(-111)-oriented monoclinic HfO2 after surface hydroxylation (2.3 × 10¹⁴ terminal and 2.3 × 10¹⁴ bridging OH groups/cm²), surface O atom (bonded to 2 Hf, and to Hf of the adsorbate; accepting an H bond from O; 0.6 Å below the adsorbate-free surface's top heavy atom) beside intact adsorbed HfBr4, coverage 0.76 per nm² by HSE06 ΔSCF on r²SCAN+rVV10 geometries (remark: its lab check passed, but had no case like this; at best metastable, as a reacted form is lower; a bond of the surface opens) -> oxygen 1s ionisation energy referred to the adsorbate-free surface's vacuum level after calibration against a single measured line 535.59 eV, ΔBE(O 1s) vs. the substrate peak 0.39 eV
silanol-terminated SiO2 (α-cristobalite, (101) face) with 4.9 single ≡Si–OH sites per nm², O atom (in C8H19N2OW; bonded to H and W; accepting an H bond from O, donating an H bond to O) of the adsorbed product of the step O-W(NtBu)2(NMe2)* + H2O → O-W(NtBu)2(OH)* + HNMe2 (earlier: W(NtBu)2(NMe2)2 binds at O-H and loses NMe2 as HNMe2), coverage 0.61 per nm² by r²SCAN ΔSCF on r²SCAN+rVV10 geometries (remark: its lab check passed, but had no case like this; the product may have lower forms) -> oxygen 1s ionisation energy referred to the adsorbate-free surface's vacuum level after calibration against a single measured line 537.58 eV, ΔBE(O 1s) vs. the substrate peak -0.39 eV, O 1s core-level shift excluding final-state screening, relative to the same line of the substrate 0.13 eV, screening component of the substrate-referenced oxygen 1s binding-energy shift -0.52 eV
hydroxylated α-Al2O3(1-102) surface with 4.1 terminal and 4.1 bridging OH groups per nm², surface O atom (bonded to 3 Al, and to Hf of the adsorbate; 1.3 Å below the adsorbate-free surface's top heavy atom) beside the adsorbed product of the step O-H* + HfCl4 → O-HfCl3* + HCl, coverage 0.82 per nm² by PBEsol ΔSCF on r²SCAN+rVV10 geometries (remark: its lab check passed, but had no case like this; the product may have lower forms) -> oxygen 1s ionisation energy referred to the adsorbate-free surface's vacuum level after calibration against a single measured line 536.02 eV, ΔBE(O 1s) vs. the substrate peak 0.15 eV
pristine ruthenium (0001) substrate, O atom (in C6H5CoO; bonded to C, and to Ru of the surface) of reacted CoCp(CO)2 (split into C6H5CoO (on Ru) and CO (on Ru)), coverage 0.99 per nm² by r²SCAN ΔSCF on r²SCAN+rVV10 geometries (remark: its lab check passed, but had no case like this; other products may be lower) -> O 1s core-electron binding energy (CEBE) from EF on a scale anchored to one measured line 530.88 eV
amorphous InGaZnO4 with 6.9 OH per nm², O atom (in C5H8InO3; bonded to C and In; one of 2 alike) of the adsorbed product of the step O-In(acac)2* + H2O → O-In(OH)(acac)* + Hacac (earlier: In(acac)3 binds at O-H and loses acac as Hacac), coverage 0.86 per nm² by r²SCAN ΔSCF on r²SCAN+rVV10 geometries (remark: its lab check passed, but had no case like this; one small patch, and a learned potential made the glass; the surface is metastable, as it has a lower form; the product may have lower forms) -> oxygen 1s ionisation energy referred to the adsorbate-free surface's vacuum level after calibration against a single measured line 536.64 eV, ΔBE(O 1s) vs. the substrate peak 2.10 eV, O 1s core-level shift excluding final-state screening, relative to the same line of the substrate 1.12 eV, screening component of the substrate-referenced oxygen 1s binding-energy shift 0.98 eV